SiPh(OMe)3 adsorbed on α-cristobalite SiO2(101) with 2.4 OSiMe3 and 2.4 OH per nm², adsorbed as the whole molecule, 0.61 per square nanometre; r2SCAN+rVV10 (remark: one of several forms of this termination); deformation energy of the surface: 0.24 eV; adsorbate preparation energy: 0.09 eV; interaction energy of adsorbate and substrate frozen in their adsorbed geometries: -1.19 eV; non-local dispersion part of the adsorption energy: -0.64 eV
SiMe3(OEt) adsorbed on amorphous HfO2 with 6.7 OH per nm², adsorbed as the whole molecule, 0.84 per square nanometre; r2SCAN+rVV10 (remark: one small patch, and a learned potential made the glass); deformation energy of the surface: 0.23 eV; adsorbate preparation energy: 0.19 eV; interaction energy of adsorbate and substrate frozen in their adsorbed geometries: -1.73 eV; non-local dispersion part of the adsorption energy: -0.72 eV
N₂O adsorbate on a bare β-Si₃N₄(0001) slab, adsorbed as the whole molecule, 0.67 per square nanometre; r2SCAN+rVV10 (remark: the surface is metastable, as it has a lower form); deformation energy of the surface: 1.57 eV; adsorbate preparation energy: 4.09 eV; interaction energy of adsorbate and substrate frozen in their adsorbed geometries: -8.26 eV; non-local dispersion part of the adsorption energy: -0.22 eV; ΔZPVE upon adsorption: 0.07 eV; maximum harmonic frequency of the adsorbate: 1403 cm⁻¹
AlMe2Cl on Cl-terminated Si(100)-(2×1) with one Cl per dimer atom, adsorbed as the whole molecule, 0.85 per square nanometre; r2SCAN+rVV10 (remark: at best metastable, as a reacted form is lower in r2SCAN+rVV10); deformation energy of the surface: 0.02 eV; adsorbate preparation energy: 0.03 eV; interaction energy of adsorbate and substrate frozen in their adsorbed geometries: -0.44 eV; non-local dispersion part of the adsorption energy: -0.24 eV